With r2SCAN+rVV10, we obtain for the reaction MoCl5 → MoCl4* + Cl* at a full inhibitor layer of bis(dimethylamino)dimethylsilane (bound by SiMe2(NMe2)2 → SiC6H17N2* + ½ H2; 1.9 per nm²) on bare ruthenium(0001) (1.57 nm² cell) (remark: an unconfirmed saddle; the inhibitors move aside, over an unknown barrier) a reacting Mo-Cl distance at the transition state of 3.14 Å and a reacting Cl-Ru distance at the transition state of 2.52 Å.
Calculations on the reaction MoCl5 → MoCl4* + Cl* at a full inhibitor layer of (dimethylamino)trimethylsilane (bound by SiMe3(NMe2) → SiC5H14N* + ½ H2; 1.8 per nm²) on bare Pt(111) (1.67 nm² cell) with r2SCAN+rVV10 (remark: an unconfirmed saddle; the inhibitors move aside, over an unknown barrier) yield a reacting Mo-Cl distance at the transition state of 3.26 Å, a reacting Mo-Pt distance at the transition state of 3.81 Å and a reacting Cl-Pt distance at the transition state of 3.17 Å.